Calculated properties

HSE06 gives Mo5Cu2 (C2/m) a computed bandgap of 0.00 eV.
PET-OMAD-S (machine-learned potential) predicts that Ca2SbTaO6 (R-3, rhombohedral) (under 6 GPa) has a V/N of 12.9 Å³ per atom.
r2SCAN predicts that In2Se (P63/mmc) (at 4 GPa) has a V/N of 25.3 Å³ per atom.
LDA predicts that BaV3O8 (C2/m) (+2% biaxial strain in the (001) plane) has a spin polarisation near the Fermi level of 74.48 % and a maximum site-projected spin moment of 0.795 μ_B.
PBEsol predicts that Al5NiPtBa (Imm2, orthorhombic) has a computed bandgap of 0.00 eV.
HSE06 gives Ga5AlN5As (P3m1, trigonal) a N(E) within ~0.4 eV of E_F of 0.050 states/eV per atom.
r²SCAN+D3(BJ) predicts that PtSrO3 (P6_322, hexagonal) has a V/N of 15.2 Å³ per atom.
PET-OMat-S (machine-learned potential) predicts that NiRhPdGa (F-43m) (-2% biaxial strain in the (001) plane) has a V/N of 13.6 Å³ per atom.
optB86b-vdW gives Zr3TiC2Sn2 (P3m1, trigonal) ([11-20] axis strained uniaxially by +2.4%) a N(E) within ~0.2 eV of E_F of 0.445 states/eV per atom.
optB88-vdW gives Cu2Rh6Ca3Ba (R3m, rhombohedral) (under uniaxial strain of -3.6% in the [0001] direction, other dimensions fixed) a N(E) within ~0.4 eV of E_F of 0.896 states/eV per atom.
MACE-MPA-0 (machine-learned potential) predicts that Ir6RhMn (Fmmm, orthorhombic) has a lowest ω_opt(Γ) (< 0 if imaginary) of 97.96 cm⁻¹.
PBEsol+DMFT gives CoIr2W (Ama2, orthorhombic) a maximum dynamically screened moment of a d shell in the paramagnetic state of 0.326 μ_B, an instantaneous d-shell moment (maximum over sites) of 1.504 μ_B and an effective mass enhancement of 1.339.
mTASK gives SmPt2Zn2 (P4/mmm) (+0.8% biaxial strain in the (110) plane) a N(E) within ~0.2 eV of E_F of 1.247 states/eV per atom and a spin polarisation near the Fermi level of 79.21 %.
r2SCAN gives Ca3In4O9 (R32) a V/N of 13.9 Å³ per atom.
PET-OMat-S (machine-learned potential) gives Cd6PbTe7 (R3m, rhombohedral) (remark: without LO-TO splitting) a maximum zone-center phonon frequency (no LO-TO splitting) of 143 cm⁻¹.
r2SCAN gives Cr3Cu7 (C2/m) (remark: not the ground state) a N(E) within ~0.2 eV of E_F of 0.455 states/eV per atom, a spin polarisation near the Fermi level of 8.54 % and a maximum site-projected spin moment of 3.583 μ_B.
r2SCAN gives Ni4Pd4Fe (C2/m, monoclinic) ((100) biaxial strain, ε = -2%) a N(E) within ~0.2 eV of E_F of 0.870 states/eV per atom, a spin polarisation near the Fermi level of -73.19 %, a maximum site-projected spin moment of 3.429 μ_B, a total energy per atom referenced to zero strain of 10.86 meV per atom and an average in-plane stress (σ_xx + σ_yy)/2 (tensile > 0) of -6.827 GPa.
MACE-MPA-0 (machine-learned potential) predicts that Sc3Ti5N8 (R-3m) has an elastic constant C44 of 172.5 GPa, a Poisson's ratio (Hill) of 0.216, a speed of sound (longitudinal, polycrystalline) of 9.706 km s⁻¹, a transverse wave speed c_T in a polycrystalline solid of 5.839 km s⁻¹ and a Debye temperature from elastic constants of 885.2 K.
r2SCAN gives InPd6Gd2 (P-3m1, trigonal) a bulk modulus K of 117 GPa.
PBEsol predicts that Mn3Cr5Fe3Si5 (R3m) (-1.5% biaxial strain in the (0001) plane) (remark: doubtful: the cells may be in different spin or electronic states, so their differences needn't come from the stated change) has a N(E) within ~0.4 eV of E_F of 0.899 states/eV per atom.
BEEF-vdW gives PtSn2TaTe8 (P3m1, trigonal) a N(E) within ~0.4 eV of E_F of 0.499 states/eV per atom.
mBJ predicts that YbTlO2 (R-3m, rhombohedral) (remark: doubtful) has a reciprocal of the direction-averaged inverse hole effective mass of 0.528 m_e.
r2SCAN gives Hf2SnSrO6 (P4/mmm, tetragonal) (remark: doubtful) an average electron effective mass of 0.84 m_e.
HSE06 predicts that GaV2O6 (C2/m, monoclinic) has a computed bandgap of 0.00 eV.